Computed values

compound, symmetry, case, lab value, method, remark, result
rhombohedral YScCS, No. 160, "Zr_Y center, on 1 of 13 sublattice sites", -, r2SCAN+rVV10, -, substitution energy -0.44 eV
rhombohedral magnesium manganese indium selenide MgMnIn4Se8, No. 160, -, -, PET-OMat-S (machine-learned potential), -, bulk modulus 50 GPa
tetragonal Na5HCl4, No. 139, "(100) face, 5.9 Å slab", -, HISS, -, ionization potential 5.65 eV
orthorhombic potassium silver gold selenide K2AgAuSe2, No. 38, -, -, r2SCAN meta-GGA, -, volume 27.3 Å³ per atom
tetragonal yttrium platinum antimonide Y2Pt9Sb, No. 123, "Bi_Sb center, on 1 of 4 sublattice sites", -, optPBE-vdW, doubtful: it includes the strain energy of another functional's geometry, substitution energy 0.53 eV
Cu10Sn3, P63/m, "In substituting for Sn, 1 in 6", -, PET-OMat-S (machine-learned potential), -, substitution energy -0.03 eV
orthorhombic silver aluminate, No. 33, "Pb_Al center, on 1 of 8 sublattice sites", "undoped AgAlO2 (orthorhombic β, Pna21): band gap = 2.95 eV", HSE06 hybrid DFT, -, computed widest gap near the Fermi level 1.609 eV; computed gap between filled and empty levels 0.000 eV
Sr4GaBi, C2/c, "(001) surface, 12.3 Å film", -, HSE12, doubtful: it includes the strain energy of another functional's geometry, surface energy 0.44 J/m²
orthorhombic hafnium tantalum niobium carbide HfTa2NbC4, No. 25, "V_Hf (q = 0) center, 32-atom supercell", -, r2SCAN+SOC, -, density of states within about 0.4 eV of the Fermi level 0.266 states/eV per atom
Au4In, C2/m, "neutral In-on-Au antisite, 30-atom cell", -, HSE06 hybrid DFT, -, density of states within about 0.4 eV of the Fermi level 0.219 states/eV per atom
cubic intermetallic CrMn2Ni, No. 225, "(110) face, 6.0 Å slab", -, DFT (PBEsol), doubtful, net magnetic moment 1.02 μB per atom
BeNa2SiSe4, I-4, -, -, WC, doubtful: it includes the strain energy of another functional's geometry, formation energy -0.82 eV per atom
orthorhombic Rb2PdF2Cl2, No. 25, "Ba_Rb center (site 2 of 2), on 1 of 8 sublattice sites", -, HSE06 hybrid DFT, "doubtful: a hybrid seldom loses a moment, so this one has probably kept a false state from its start", computed widest gap near the Fermi level 2.808 eV; computed gap between filled and empty levels 0.000 eV; net spin moment of the cell 0.000 μB; largest spin moment on one atom 0.000 μB
trigonal yttrium hafnium boride YHfB4, No. 164, "Ti_Hf center, on 1 of 9 sublattice sites", -, r2SCAN+SOC, doubtful: it includes the strain energy of another functional's geometry, substitution energy 0.25 eV
monoclinic barium azide, No. 11, -, -, DD-r2SCANH, -, computed widest gap near the Fermi level 6.756 eV; computed gap between filled and empty levels 6.756 eV
orthorhombic LiB6C, No. 38, "V_B (q = 0) center (site 3 of 5), 64-atom supercell", -, DD-RSH-CAM, "doubtful: the run may have ended in a false, metastable or unconverged electronic or spin state", computed widest gap near the Fermi level 0.577 eV; computed gap between filled and empty levels 0.000 eV; net spin moment of the cell 0.000 μB; largest spin moment on one atom 0.000 μB
titanium tantalum germanide TiTa2Ge6, -, "thin (001)-oriented layer, ~14 Å thick ({0001} of the parent hexagonal lattice), outermost Ta replaced by Nb", -, HSE06 hybrid DFT, -, density of states within about 0.2 eV of the Fermi level 0.540 states/eV per atom
tetragonal intermetallic Au5CuBi4, No. 79, "(110) face, 12.1 Å slab", -, DFT (PBEsol), -, work function 4.34 eV
orthorhombic intermetallic V2IrRh5, No. 38, -, -, HSE06 hybrid DFT, -, density of states within about 0.4 eV of the Fermi level 0.448 states/eV per atom; shear modulus (Hill average) 157.0 GPa; Young's modulus (Hill average) 402.6 GPa; highest zone-centre vibration of the computed cell 273.6 cm⁻¹; Poisson's ratio (Hill average) 0.282; longitudinal speed of sound in a polycrystal 6.386 km/s
tetragonal intermetallic VFe4Al3, No. 123, -, -, WC, -, density of states within about 0.4 eV of the Fermi level 0.821 states/eV per atom; spin polarisation near the Fermi level -41.68 %; largest spin moment on one atom 0.685 μB
tetragonal intermetallic Hf3Cu, No. 123, "(110) face, 8.8 Å slab", -, rVV10, doubtful, density of states within about 0.2 eV of the Fermi level 1.256 states/eV per atom
α-vanadium pentoxide, No. 59, "Fe_V center, on 1 of 8 sublattice sites", -, HSE06 hybrid DFT, doubtful: it includes the strain energy of another functional's geometry, substitution energy 6.30 eV
monoclinic NaAgCd2In2S6, No. 6, -, -, MVS, -, hole mass (harmonic mean over directions) 0.704 m_e
orthorhombic intermetallic AuAg3, No. 62, -, -, r2SCAN meta-GGA, -, density of states within about 0.4 eV of the Fermi level 0.240 states/eV per atom